First-principles data

reaction Pt(CH3)2(CO)2* → Pt(CH3)(CO)2* + CH3* on Si-terminated PtSi(011) (axes b < a < c) precovered with 3.8 CH3 per nm², A = 1.58 nm² | optB88-vdW//rev-vdW-DF2 (remark: the same calculation in rev-vdW-DF2 missed its lab check on clean surfaces' barriers) | forward activation barrier from the adsorbed reactant 0.40 eV | E_TS relative to the gas-phase reactant -0.99 eV | ΔE_TS relative to the clean surface (gas-phase reference for both) 0.09 eV
O vacancy with one H inside, in amorphous InSnO (cation ratio In:Sn = 9:1), average over sites | r²SCAN (remark: a learned potential made the glass; not checked against measurements; in r2SCAN it would probably ionise first at most sites) | lowest single-hop barrier from metal-bound H to hydroxyl, charge state +1 1.28 eV | lowest saddle-point energy relative to the initial site for one H hop between metals, q = +1 1.43 eV
initially bare (111)-oriented Cu₂O after a surface uptake of 9.7 × 10¹⁴ HBr/cm², cell area 1.24 nm² | r2SCAN+rVV10 (remark: a rebuilt layer, which a real surface needn't reach; from a provisional projection) | mean H-O ICOHP for added hydrogen bonded to 1 O -8.67 eV | average H–O ICOBI of added H atoms coordinated to 1 O 0.70
α-quartz SiO₂(0001) slab with a geminal hydroxyl coverage of 9.7 OH/nm², ordered monolayer of the aminosilane C11H19NSi (O-H* + R-SiMe2(NMe2) → O-SiMe2R* + HNMe2, R = benzyl), molecular coverage 3.25 nm⁻², 2 per periodic cell | rev-vdW-DF2 (remark: this kind of calculation missed its lab check; such changes were mostly too negative) | change in work function after coating, taken as the vacuum-level step with band bending neglected -1.10 eV
gas-phase dissociation Pt(OH)(hfac) → Pt(hfac) + OH, hfac: hexafluoroacetylacetonato | PBE0-D3(BJ)//ωB97X-D3(BJ) (remark: not checked against measurements) | dissociation energy at 0 K 3.43 eV
In-Zn-O in the amorphous phase (In:Zn at. ratio 5:1), O atom (bonded to 3 In and 1 Zn; 2.52 Å from the defect) at an O vacancy (charge 0; the missing O was bonded to 3 In; nearest metals In at 1.8 Å, In at 1.9 Å, In at 2.2 Å, Zn at 3.4 Å and Zn at 3.5 Å) | HSE06 on r2SCAN geometries (remark: such values missed their lab check; a learned potential made the glass; it may ionize in a larger cell; includes a lasting rearrangement of the glass) | C_Q(¹⁷O) -2.42 MHz
aqueous hydrolysis of the silicon–nitrogen bond by H2O in silicon nitride modeled as the Si(NH₂)₂(OH)-NHSiH₃ cluster, 1 further explicit water, in pure water, associative path | ωB97M-V/C-PCM//B3LYP-D4 (remark: this method missed its lab check) | Gibbs free energy of the product complex relative to the separated reactants at 25 °C -27.8 kJ/mol
ordered AlSb₀.₇₅As₀.₂₅ in #215, P interstitial (Pᵢ), alloy with ordered site occupancies | r2SCAN+rVV10 | d_NN(P–Al) at q = +1 2.26 angstrom | d_NN(P–Al) at q = -1 2.31 angstrom
rearranged form of amorphous Al2O3 with F, one impact of a neutral 15 eV Ar atom, incident along the normal, aimed at a point 0.1 Å from the middle of the widest gap between the top atoms, on a line that passes 0.39 Å from Al 1.4 Å below the top and 1.55 Å from O 0.9 Å below the top, slab at 0 K | r2SCAN molecular dynamics (remark: not checked against measurements; one trajectory, not a mean; a learned potential made the glass) | final number of broken substrate bonds 0.00
NiAl(110)/Pca2_1-ZrO₂(001)/NiAl(110) heterostructure under short-circuit boundary conditions, thickness 8 cation planes, CsCl-structured NiAl strained in plane to the ferroelectric, atomically sharp interfaces, monodomain, polarization with respect to the cubic fluorite phase | PBEsol with a finer k-mesh on r2SCAN+rVV10 geometries (remark: the same calculation in HSE06 missed its lab check; the electrode is strained by up to 7.8%; an electrode reconstructed) | n-type Schottky barrier with polarisation pointing towards the interface 0.97 eV
clean wz-ZnO(101̄0) surface, surface Zn atom (bonded to 2 O, and to 2 F of the adsorbate; level with the adsorbate-free surface's top heavy atom) beside the adsorbed product of the step WF5* → WF4* + F* (earlier: WF6 dissociates at its bond to F), θ = 0.75 nm⁻² | r2SCAN on r2SCAN+rVV10 geometries (remark: the product may have lower forms) | Bader atomic charge q(Zn) in the electronic ground state 1.36 e | atoms-in-molecules (AIM) charge on Zn with the core vacancy present and its charge counted 1.95 e
the reaction Ta(CH3O)(NH2)* → Ta(NH2)* + CH3O* on N-terminated ε-TaN(10-11) | rev-vdW-DF2 | d_TS(Ta-O), breaking bond 3.10 angstrom | imaginary frequency of the transition state (magnitude, rigid slab) 134 cm⁻¹ | q_Bader(ads) at the TS -0.50 e | zero-point energy contribution to the forward activation barrier -0.03 eV
Si(111), with one OH on each top Si atom, ordered monolayer of the aminosilane C16H37NSi (O-H* + R-SiMe2(NMe2) → O-SiMe2R* + HNMe2, R = dodecyl), molecular coverage 2.61 nm⁻², 1 per periodic cell | BEEF-vdW on rev-vdW-DF2 geometries (remark: this kind of calculation missed its lab check; such changes were mostly too negative) | change in work function after coating, taken as the vacuum-level step with band bending neglected -0.22 eV
the aqueous oxidation of the Zn-Se bond of Zn(OH)(H2O)2-SeH (a cluster model of ZnSe) by H2O2, 3 further explicit waters, etchant at 1 mol/L, multistep oxidation | B3LYP-D4/C-PCM (remark: this method missed its lab check; the metal has fewer neighbors than in many solids, so may react far more easily than its film; the metal may hold too few waters; ωB97M-V's barriers on metals are below measured ones) | G(top) − G(bottom) at 25 °C for the two points that set the ωB97M-V barrier 87.5 kJ/mol
YAl3N4 in Cm, Au on Al's site, an ordered alloy, on the 2a site with 4 N neighbours at a mean 1.96 Å | r²SCAN | d_NN(Au–N) at q = -2 2.11 angstrom | Au displacement from the ideal lattice site, charge state -2 0.63 angstrom
beryllium-doped Hf₀.₅Zr₀.₅O₂ in the polar Pca2_1 phase, Be on 3.12% of cation sites with compensating V_O on 1.56% of O sites, -2% biaxially strained (001) film, disorder represented by a single Zr₁₆Hf₁₅BeO₆₃ SQS, concerted polarization flip, polar and spacer layers exchanging roles | HSE06 on r2SCAN+rVV10 geometries | calculated band gap (at the transition state) 5.66 eV
silicon carbodiimide nitride in #41, W at the C position (WC) | r2SCAN with HSE06 band edges (remark: spin-orbit coupling matters here, and is left out; less sure for a partly filled d or f shell; an unsure finite-size correction; the carriers may be the host's own; a charge may not be stable; the host's gap may be too narrow) | triple acceptor level (2−/3−) above E_v 5.12 eV | triple acceptor level (2−/3−) below E_c 0.65 eV
hydroxylated (111) surface of bixbyite-type Y₂O₃ with a bridging OH coverage of 3.1 nm⁻², surface Y atom (bonded to 6 O, and to Cl of the adsorbate; 1.4 Å below the adsorbate-free surface's top heavy atom) beside the adsorbed product of the step O-H* + TiCl4 → O-TiCl3* + HCl, θ = 0.52 nm⁻² | HSE06 ΔSCF on r2SCAN+rVV10 geometries (remark: its lab check passed, but had no case like this; its calibration, in a metal, may not carry over; the product may have lower forms; less sure for a transition metal in a compound) | binding energy E_b of the yttrium 3d5/2 level with respect to the vacuum level of the surface without adsorbates (calibrated to one measured line) 160.69 eV
NiF2(110), reaction Ni(TMEDA)* + 2 F* → Ni vacancy + NiF2(TMEDA)(g) (TMEDA = tetramethylethylenediamine) at a top Ni atom (originally bonded to 5 F), 1.20 nm² cell | r2SCAN+rVV10 (remark: not checked against measurements; another spin state is close in energy) | E_des of the etch product 6.44 eV
ZB indium(III) phosphide, Sn–vacancy complex (SnIn–VP), minimum-energy configuration at every charge state | DD-r2SCAN | transition level (2+/0) above E_v 0.76 eV | dε(+2/0)/dP, referenced to the VBM -64 meV/GPa | pressure dependence of the (+2/0) level depth below E_C, d(E_C − E_T)/dP 151 meV/GPa
transition state of the gas-phase protolysis MoH2(EtCp)2 + HI → MoH2(EtCp)I + EtCpH, singlet path; EtCpH: 1-ethylcyclopentadiene | ωB97X-D3(BJ) | distance between the H and C atoms of the bond being made 2.09 angstrom | Mayer bond order of the forming H-C bond 0.10
amorphous InGaZnO_x (In/Ga/Zn molar ratio 1/3/6), O atom (bonded to 4 Zn; 3.72 Å from the defect) at an O vacancy holding two H (charge +2; as one H on metal and a hydroxyl; the missing O was bonded to 2 Ga and 1 Zn; nearest metals Ga at 1.8 Å, Ga at 1.9 Å, Zn at 2.6 Å, Zn at 3.2 Å and Ga at 3.4 Å) | LAK on r2SCAN geometries (remark: such values missed their lab check; a learned potential made the glass) | C_Q(¹⁷O) 1.32 MHz
a-Al₂O₃ on bixbyite-type In₂O₃(001), O atom (bonded to 1 Mg at 2.10 Å and 3 In at 2.10 to 2.23 Å; bonded to the added Mg; 2.4 Å into the bixbyite In2O3 from the interface) at Mg on In's site with added H (charge 0; 3.8 Å into the bixbyite In2O3 from the interface) in a stack | r2SCAN ΔSCF on HSE06 geometries (remark: atoms' shifts narrowly missed their lab check; one small model of the interface) | ΔBE (O 1s, same atom, with defect minus without) -0.28 eV
amorphous InGaZnO_x (In/Ga/Zn molar ratio 2/1/1), O atom (neighbours Zn at 1.90 Å (which has 4 O), Zn at 1.96 Å (4 O), Zn at 1.97 Å (3 O), In at 2.19 Å (6 O); H at 2.14 Å; 2.02 Å from the defect) at an O vacancy with one H 3.1 Å away (charge -1; as H on metal; the missing O was bonded to 1 Ga and 2 Zn; the metals nearest to the vacant site are Zn at 1.6 Å, Ga at 1.6 Å, Zn at 2.2 Å, Zn at 2.6 Å and In at 3.3 Å) | LAK ΔSCF on r2SCAN geometries (remark: not checked against measurements; a learned potential made the glass; the structure isn't a minimum in HSE06; it may ionize in a larger cell; metals trap two of the electrons, and in HSE06 such forms are almost never as stable as charge +1; without the cell's charged background, about 0.2 eV higher per unit of positive charge) | O 1s BE shift vs. mean O BE of the defect-free film -0.57 eV
monoclinic gallium(III) oxide, Ca–N complex (CaGa–NO), charge +3, spin 1/2, on the O site with 3 Ga at a mean 1.91 Å and the Ga site with 6 O at a mean 2.00 Å, about C1 symmetry, nucleus: Ga with 5 O at 1.84 to 2.15 Å, 2.72 Å from the atom with the most spin | HSE (remark: the isotropic part lacks core polarization) | ⁶⁹Ga principal hyperfine coupling constant (smallest in magnitude) 12.6 MHz | ⁶⁹Ga principal hyperfine coupling constant (second largest in magnitude) 14.3 MHz | largest-magnitude principal value of the ⁶⁹Ga hyperfine tensor 19.2 MHz
amorphous InGaZnO_x (In/Ga/Zn molar ratio 3/1/1), Ga atom (bonded to 4 O; 3.86 Å from the defect) at an O vacancy with one H 2.8 Å away (charge -1; as H on metal; the missing O was bonded to 3 In and 1 Ga; the metals nearest to the vacant site are Ga at 1.4 Å, In at 2.0 Å, In at 2.5 Å, In at 3.6 Å and Ga at 3.9 Å) | r²SCAN (remark: not checked against measurements; a learned potential made the glass; metals trap two of the electrons, and in HSE06 such forms are almost never as stable as charge +1; without the cell's charged background, about 0.2 eV higher per unit of positive charge; with the core hole its sign may differ) | Ga 1s binding energy shift in the initial-state approximation, relative to the Ga mean in the pristine film -0.28 eV | Ga 1s binding energy shift in the initial-state approximation, relative to the same atom without the defect -0.13 eV
rutile GeO2 in P42/mnm, Al on Ge's site next to Al on Ge's site, charge -1, spin 1/2, about Cs symmetry, nucleus: Ge with 6 O at 1.84 to 1.97 Å, 1.97 Å from the atom with the most spin | r2SCAN on HSE06 geometries | C_Q(⁷³Ge) 18.8 MHz | net spin within the atom's Voronoi cell -0.008 electrons
Si0.5Ge0.5(100), with OH on each dimer's Si and H on its Ge, on alternate sides of the row, Ti atom (in Cl3Ti; bonded to 3 Cl, and to O of the surface) of the adsorbed product of the step O-H* + TiCl4 → O-TiCl3* + HCl, coverage 0.82 per nm² | r2SCAN ΔSCF on r2SCAN+rVV10 geometries (remark: not checked against measurements; one random arrangement of the alloy; the product may have lower forms; less sure, as electrons probably drifted into a level that the hole pulls down; less sure for a transition metal in a compound) | Ti 2p3/2 chemical shift referenced to the titanium atom bonded to 4 Cl in the free TiCl₄ molecule -3.69 eV | screening contribution to the Ti 2p3/2 binding energy shift with respect to Ti bound to 4 Cl atoms in gaseous TiCl₄ -2.89 eV
clean GaN(101̄0) surface, reaction Al(CH3)3(g) → Al(CH3)2* + CH3* (dissociative adsorption; Al(CH3)2 goes to the N atom and CH3 to the Ga atom) at two top atoms that face each other across a trough (bare Ga and bare N), surface supercell of 1.32 nm² | r2SCAN+rVV10 | QTAIM (Bader) charge of the reacting Ga atom at the transition state 1.59 e | QTAIM (Bader) charge of the reacting N atom at the transition state -1.80 e | QTAIM (Bader) charge of the reacting Al atom at the transition state 2.40 e | QTAIM (Bader) charge of the reacting C atom at the transition state -0.73 e
amorphous InGaZnO_x (In/Ga/Zn molar ratio 10/1/1), O atom (bonded to 4 In; 3.36 Å from the defect) at an O vacancy holding two H (charge +2; as one H on metal and a hydroxyl; the missing O was bonded to 2 Ga and 1 Zn; nearest metals Ga at 1.8 Å, Zn at 1.9 Å, Ga at 2.8 Å, Ga at 3.2 Å and In at 3.5 Å) | LAK on r2SCAN geometries (remark: such values missed their lab check; a learned potential made the glass; the sign means little, as η is near 1) | C_Q(¹⁷O) 1.48 MHz
reaction Ti(CH3)Cl3* → Ti(CH3)Cl2* + Cl* on Al-terminated γ-TiAl(110) precovered with 8.8 Cl per nm², A = 1.37 nm² | optB88-vdW//rev-vdW-DF2 (remark: the same calculation in rev-vdW-DF2 missed its lab check on clean surfaces' barriers; the surface itself rearranges; counts from the reactant's rearranged layer; the top may be too high, as its layer is in a higher form than the reactant's; the search may have missed a lower arrangement of the layer; may include a further rebuilding of the surface; the layer is metastable; only an estimate, as no saddle converged) | E_TS relative to the gas-phase reactant 2.42 eV
clean (1̄11) surface of monoclinic ZrO₂, ordered monolayer of the thiol C11H22S (R-SH → RS* + H*, R = undec-10-enyl, H* on a surface anion), molecular coverage 4.51 nm⁻², 2 per periodic cell | r2SCAN+rVV10 on rev-vdW-DF2 geometries (remark: this kind of calculation missed its lab check; such changes were mostly too negative; protons moved, so the layer isn't quite the equation's product) | change in work function after coating, taken as the vacuum-level step with band bending neglected -0.29 eV